Calculated properties

| formula | space group | case | theory | remark | result |
|---|---|---|---|---|---|
| Ni2Al3 intermetallic | No. 139 | - | MACE-MPA-0 (machine-learned potential) | - | mean atomic volume 12.7 Å3/atom |
| magnesium selenide MgSe | No. 160 | P(Se) (site 3 of 3), 1 in 12 | DFT-r2SCAN | - | total magnetization of the cell 1 Bohr magnetons; largest atomic spin magnetic moment 0.462 Bohr magnetons |
| RuCo2Ni3Al6 intermetallic | No. 25 | V(Ni)^{0} (next to 8 Al, 2 Co, 3 Ni and 1 Ru), 24-atom cell | DFT-HSE06 | - | density of states within about 0.4 eV of the Fermi energy 0.270 states/eV per atom; spin polarisation near the Fermi level -1.19 % |
| RbAuS2 | Cmcm | - | DFT-HSE06 | - | calculated direct band gap 2.433 eV |
| calcium aluminum oxide CaAl2O4 | No. 11 | Br(O) (site 3 of 4), 1 in 16 | r2SCAN+rVV10 | - | total magnetization of the cell 1 Bohr magnetons; largest atomic spin magnetic moment 0.117 Bohr magnetons |
| Ta2V3Ni intermetallic | No. 166 | - | DFT-r2SCAN | - | density of states within about 0.4 eV of the Fermi energy 1.061 states/eV per atom |
| Pt2CuAl intermetallic | No. 123 | Ni(Cu), 1 in 8 | r2SCAN+rVV10 | - | density of states within about 0.4 eV of the Fermi energy 0.288 states/eV per atom |
| Ca4CdHg3Ge4 | I-42m | - | DFT (LDA) | - | density of states within about 0.4 eV of the Fermi energy 0.316 states/eV per atom |
| A15 PtMo3 | No. 223 | vanadium substitutional on molybdenum, 1 in 24 | rev-vdW-DF2 | - | density of states within about 0.4 eV of the Fermi energy 1.017 states/eV per atom |
| Sb2Te5 | - | V(Te)^{0} (3-fold site) in a sheet, 35-atom cell | DFT-HSE06 | doubtful | electron affinity χ 4.23 eV |
| zirconium tin platinum sulfide ZrSnPtS6 | No. 8 | - | optB88-vdW | - | electron effective mass 1.04 m₀ |
| BaMnCO3F2 | P63/m | Cl substituting for O, 1 in 18 | DFT-HSE06 | - | substitution energy E_sub 4.78 eV |
| ordered WTe1.25S0.75 | No. 8 | - | rVV10 | - | formation enthalpy -0.29 eV/atom |
| Pt5AlSn intermetallic | No. 123 | Al(Sn)^{0}, 28-atom cell | DFT-r2SCAN | - | avg. 1NN radial relaxation around the defect (+ outward, − inward) -0.059 Å; largest host-atom relaxation distance 0.397 Å |
| Pb2OPo | No. 129 | - | DFT-PBEsol | - | mean atomic volume 26.9 Å3/atom |
| Sc4AsTe4 | No. 12 | V(Te)^{0} (4-fold site), 27-atom cell, from the pure elements | rev-vdW-DF2 | doubtful: it includes the strain energy of another functional's geometry | formation enthalpy 3.31 eV |
| Hf2Nb2CN2 | Imm2 | (010) surface, 11.1 Å film | PET-OMAD-S (machine-learned potential) | - | E_surf 1.70 J/m^2 |
| ordered CdSe0.125Te0.875 | No. 156 | - | DFT-HSE06 | - | calculated largest spacing between adjacent energy levels near the Fermi level 1.310 eV; calculated energy gap between occupied and unoccupied states 1.310 eV |
| (100)-oriented Ca2CdAsBi surface | No. 36 | 6.7 Å film | HISS+SOC | - | calculated direct band gap 0.399 eV |
| HfCuNS | No. 166 | O(S), 1 in 8 | DFT-r2SCAN | - | substitution energy E_sub -0.79 eV |
| In3Ga2As4Sb | Cm | - | DFT-HSE06 | - | calculated largest spacing between adjacent energy levels near the Fermi level 0.503 eV; calculated energy gap between occupied and unoccupied states 0.503 eV |
| nickel antimonide Ni3Sb | No. 221 | (111)-oriented surface, 8.5 Å film | DFT (LDA) | - | work function φ 4.86 eV |
| (010)-oriented LiCNS surface | No. 62 | 9.1 Å film | vdW-DF3-opt2 | - | IP 6.25 eV |
| Zr4FeCo intermetallic | No. 97 | V(Zr)^{0}, 24-atom cell | DFT-HSE06 | - | density of states within about 0.4 eV of the Fermi energy 0.724 states/eV per atom |